Simulation summary

[DFT-r2SCAN] Ag2Cu2LaSi2 (P2/m): mean interatomic distance between copper and its 2 nearest neighbouring atoms = 2.433 Å
[DFT-HSE06] AgCuLi2O4Sr2 (C2): mean interatomic distance between copper and its 2 nearest neighbouring atoms = 1.821 Å, mean interatomic distance between silver and its 2 nearest neighbouring atoms = 2.122 Å
[DFT-r2SCAN] AgBaCuO2 (C2/c): mean interatomic distance between copper and its 2 nearest neighbouring atoms = 1.822 Å, mean interatomic distance between silver and its 2 nearest neighbouring atoms = 2.097 Å
[DFT-r2SCAN] Ag2CuNi3O6 (C2/m): mean interatomic distance between copper and its 2 nearest neighbouring atoms = 1.855 Å, mean interatomic distance between silver and its 2 nearest neighbouring atoms = 2.054 Å
[DFT-PBEsol] BiCu2O3 (P21/c): mean interatomic distance between copper and its 2 nearest neighbouring atoms = 1.869 Å
[DFT-HSE06] Cu3InP2O8 (C2/m): mean interatomic distance between copper and its 2 nearest neighbouring atoms = 2.069 Å
[DFT-HSE06] CuFrLi2Na2P2 (C2/m): mean interatomic distance between copper and its 2 nearest neighbouring atoms = 2.227 Å, mean interatomic distance between lithium and its 2 nearest neighbouring atoms = 2.403 Å
[DFT-PBEsol] CuMg3S2Te2 (C2): mean interatomic distance between copper and its 2 nearest neighbouring atoms = 2.270 Å, mean interatomic distance between magnesium and its 2 nearest neighbouring atoms = 2.435 Å
[DFT-r2SCAN] AuCuGe4P4 (P2/c): mean interatomic distance between copper and its 2 nearest neighbouring atoms = 2.293 Å